DFT results

According to r2SCAN, kesterite Cu2ZnGeS4 (I-4) has a bulk elastic modulus of 83 GPa.
At the r2SCAN level, D022 TiAl3 (I4/mmm) shows a volume of 15.7 Å³ per atom.
At the r2SCAN+rVV10 level, a ditungsten nitride(0001) slab (P63/mmc, hexagonal) shows a work function φ of 5.81 eV.
At the r2SCAN level, a Sc3AlO6(21-31) slab (R-3, rhombohedral) shows an IP of 6.06 eV.
According to r2SCAN, a ZnAlPS(11-20) slab (R3m, rhombohedral) has a surface energy γ of 0.79 J m⁻².
According to r2SCAN, a KBaGa(010) slab (Cmcm, orthorhombic) has a work function φ of 2.20 eV.
At the r2SCAN level, a Mn2FeAl3(310) slab (C2/m, monoclinic) shows a surface energy γ of 1.58 J m⁻².
According to r2SCAN, RbAlO2 (Fd-3m) has a G-modulus of 47 GPa and a tensile modulus of 122 GPa.